Task: estimate the HSE06 ΔSCF result for an O atom (bonded to 1 Ge at 1.73 Å and 1 Hf at 2.00 Å with an angle of 171°; 3.7 Å from the defect's centre; 0.8 Å into the amorphous HfO2 from the interface) at a Ge dangling bond (backed by three Ge) (charge -1; 0.2 Å into the Ge from the interface) in a stack of HfO2/Ge(001) (remark: atoms' shifts narrowly missed their lab check; one small model of the interface).
Answer: defect-induced shift in the O 1s binding energy of the same atom -0.34 eV

Q: What does r2SCAN ΔSCF give for an O atom (neighbours Ga at 1.85 Å (which has 4 O), Ga at 1.85 Å (4 O), Ga at 1.94 Å (4 O); 2.19 Å from the defect) at an O vacancy holding one H (charge +1; as H on metal; the missing O was bonded to 3 Ga; nearest metals Ga at 1.8 Å, Ga at 2.2 Å, Ga at 2.3 Å, Ga at 3.1 Å and Ga at 3.6 Å) in glassy Ga2O3 (remark: not checked against measurements; a learned potential made the glass; without the cell's charged background, about 0.2 eV higher per unit of positive charge)?
A: The O 1s chemical shift in binding energy, referenced to the average of all O sites in the defect-free film is 0.78 eV.

Task: estimate the r2SCAN ΔSCF result for Mg on Al's site next to N on O's site in alpha-Al2O3 (space group R-3c) (charge +2, atom: O with 1 N at 1.50 Å, 2 Al at 1.91 to 2.01 Å and 1 Mg at 2.07 Å, 1.5 Å from the defect) (remark: such values missed their lab check).
Answer: O 1s core-level shift relative to the perfect crystal 3.00 eV, initial-state component of the oxygen 1s XPS chemical shift, referenced to the defect-free host 3.49 eV and final-state relaxation contribution to the O 1s BE shift from the perfect-lattice value -0.49 eV

Q: What does LAK ΔSCF on r2SCAN geometries give for an O atom (bonded to 4 Zr at 2.07 to 2.43 Å; 3.7 Å into the amorphous ZrO2 from the electrode's outer plane) in a stack of ZrO2 (amorphous) between the (111) faces of two platinum electrodes (remark: atoms' shifts narrowly missed their lab check; one small model of the interface; the shift's zero is unsure by a few tenths of an eV)?
A: The ΔBE(O 1s) vs. the mean in amorphous ZrO2 at 3–5.5 Å from the metal is 0.90 eV.

Q: What does HSE06 ΔSCF on r2SCAN geometries give for an O atom (neighbours Ga at 1.83 Å (which has 4 O), Ga at 1.97 Å (5 O), In at 2.16 Å (5 O); 3.82 Å from the defect) at an O vacancy (charge 0; the missing O was bonded to 1 Ga and 2 Zn; nearest metals Zn at 1.5 Å, Ga at 1.7 Å, Zn at 1.9 Å, Ga at 3.2 Å and In at 3.6 Å) in amorphous In-Ga-Zn oxide (In:Ga:Zn = 1:4:1) (remark: not checked against measurements; a learned potential made the glass; includes a lasting rearrangement of the glass)?
A: The O 1s chemical shift in binding energy, referenced to the average of all O sites in the defect-free film is -0.20 eV.

Q: What does HSE06 ΔSCF on r2SCAN geometries give for an O atom (neighbours Ga at 1.92 Å (which has 5 O), In at 2.11 Å (5 O), In at 2.23 Å (6 O), In at 2.40 Å (4 O); 2.73 Å from the defect) at an O vacancy (charge 0; the missing O was bonded to 2 In and 1 Ga; nearest metals Ga at 1.6 Å, In at 2.0 Å, In at 2.3 Å, In at 3.6 Å and In at 3.7 Å) in a-InGaO (In:Ga = 1:1) (remark: not checked against measurements; a learned potential made the glass)?
A: The O 1s chemical shift in binding energy, referenced to the average of all O sites in the defect-free film is 0.43 eV.

Q: What does r2SCAN ΔSCF give for an O atom (neighbours Zn at 1.91 Å (which has 4 O), Zn at 1.93 Å (4 O), Zn at 2.02 Å (4 O), Zn at 2.03 Å (4 O)) in a-GaZnO (Ga:Zn = 1:2) (pristine, quenched model 7) (remark: not checked against measurements; a learned potential made the glass)?
A: The O 1s chemical shift in binding energy, referenced to the average of all O sites in the defect-free film is -0.43 eV.

Q: What does LAK ΔSCF on r2SCAN geometries give for a hydroxyl's O at interstitial H (charge -1; with two electrons trapped on metals) in amorphous InGaZnO4 quenched at 270 K/ps (remark: a learned potential made the glass; without the cell's charged background, about 0.2 eV higher per unit of positive charge; some sites may ionize in a larger cell; some sites aren't minima in HSE06; most sites include a lasting rearrangement of the glass; most sites are probably less stable than at charge +1)?
A: The avg. ΔBE(O 1s) (34 sites, vs. mean O BE of the defect-free film) is 1.28 eV, the lowest O 1s core-level shift among 34 sites, relative to the mean O 1s binding energy of the defect-free film is 0.09 eV, the highest of 34 site-resolved oxygen 1s binding-energy shifts, with the oxygen mean in the defect-free film taken as zero is 2.25 eV and the mean O 1s binding-energy shift of the 6 sites coordinated by 2 In and 1 Zn, referenced to the mean for O in the defect-free film is 1.05 eV.

Q: What does r2SCAN ΔSCF give for a pair made of a missing O atom and a Ca atom occupying an Y lattice site in C-type yttrium oxide (charge -1, on the Y site with 6 O at 2.28 Å, atom: O with 3 Y at 2.21 to 2.30 Å and 1 Ca at 2.37 Å, 2.4 Å from the defect) (remark: such values missed their lab check)?
A: The O 1s core-level shift relative to the perfect crystal is -0.61 eV, the initial-state component of the oxygen 1s XPS chemical shift, referenced to the defect-free host is -0.56 eV and the final-state relaxation contribution to the O 1s BE shift from the perfect-lattice value is -0.05 eV.

Task: estimate the HSE06 ΔSCF on r2SCAN geometries result for an O atom (neighbours Ga at 1.90 Å (which has 5 O), In at 2.17 Å (6 O), In at 2.23 Å (4 O), In at 2.41 Å (5 O); 2.73 Å from the defect) at interstitial H (charge -1; as H on metal; nearest metals Zn at 1.7 Å, In at 1.8 Å, Zn at 2.8 Å, Ga at 3.1 Å and In at 3.2 Å) in amorphous In-Ga-Zn-O (In:Ga:Zn = 3:1:1) (remark: not checked against measurements; a learned potential made the glass; usually not the lowest form at this charge; without the cell's charged background, about 0.2 eV higher per unit of positive charge).
Answer: O 1s chemical shift in binding energy, referenced to the average of all O sites in the defect-free film -0.04 eV

Task: estimate the r2SCAN ΔSCF result for a pair made of an O atom occupying an As lattice site and a Cu atom occupying a Ga lattice site in zinc-blende gallium arsenide (space group F-43m) (charge -1, atom: O with 3 Ga at 2.01 Å, part of the defect) (remark: such values missed their lab check; one k-point can split like atoms by about 0.3 eV).
Answer: O 1s core-level shift with respect to O_As in the +1 charge state -0.42 eV, initial-state component of the O 1s XPS chemical shift, referenced to oxygen substituting for arsenic in the +1 charge state -0.48 eV and final-state relaxation contribution to the O 1s BE shift (reference: O on the As sublattice at charge +1) 0.06 eV

Task: estimate the HSE06 ΔSCF on r2SCAN geometries result for an O atom (neighbours In at 2.15 Å (which has 5 O), In at 2.15 Å (5 O), In at 2.16 Å (5 O), In at 2.26 Å (6 O)) in amorphous In-Ga-Zn-O (In:Ga:Zn = 10:1:1) (pristine, quenched model 5) (remark: not checked against measurements; a learned potential made the glass).
Answer: O 1s chemical shift in binding energy, referenced to the average of all O sites in the defect-free film 0.27 eV